BaCrSb2 (I4/mmm), at a pressure of 4 GPa by PBE -> net magnetic moment μ 0.00 μB per atom
L12 Fe3Ni (Pm-3m), in the Fe3Ga lattice by PW91 -> net magnetic moment μ 2.05 μB per atom
bismuth ferrite (R3c), under biaxial strain of -1% in the (0001) plane by r2SCAN (remark: not the ground state) -> net magnetic moment μ 0.92 μB per atom; vs lab value: BiFeO3 (perovskite): saturation moment per atom = 0.01 μB (in a saturating field, 5 K, weak ferromagnetism of canted antiferromagnet, epitaxial film, SQUID magnetometry)
Ag5CrF8 (R-3m) by PBE+U -> net magnetic moment μ 0.21 μB per atom
Fe3Co2Pd2 (R3m), -3.6% uniaxial strain along [0001], other dimensions held by LDA -> net magnetic moment μ 1.33 μB per atom
KNiZrF7 (Cmcm) by PBE+U -> net magnetic moment μ 0.20 μB per atom
Fe4CoNi3 (P4mm), under biaxial strain of -1.2% in the (100) plane by PBEsol -> net magnetic moment μ 1.61 μB per atom
CrNbN2 (R-3m), at a pressure of 15 GPa by PBE -> net magnetic moment μ 0.43 μB per atom
lanthanum ferrite (R-3c), at a pressure of 4 GPa by PBEsol -> net magnetic moment μ 0.55 μB per atom; vs lab value: LaFeO3 (orthorhombic perovskite, Pnma) at ambient pressure: saturation moment per atom = 0.0088 μB (single crystal, in a saturating field, weak ferromagnetic moment of canted antiferromagnet, bulk)
FeTaO2Se2 (P2/m), -1.5% strain applied along the [001] axis by PBEsol -> net magnetic moment μ 0.00 μB per atom
BaSrRu2O6 (Imm2), under biaxial strain of -2% in the (001) plane by WC -> net magnetic moment μ 0.30 μB per atom
Li7Ni9Sb8 (Fm-3m) by PBE -> net magnetic moment μ 0.00 μB per atom
Ta3Co2Ga6 (Pmmn) by PBE -> net magnetic moment μ 0.00 μB per atom
Mn4Pt3Si (C2) by PBE -> net magnetic moment μ 0.02 μB per atom
CoRuNi2 (C2/m) by PBEsol -> net magnetic moment μ 0.59 μB per atom
La2CoTiO6 (P4/mmm) by AM05 (remark: doubtful) -> net magnetic moment μ 0.05 μB per atom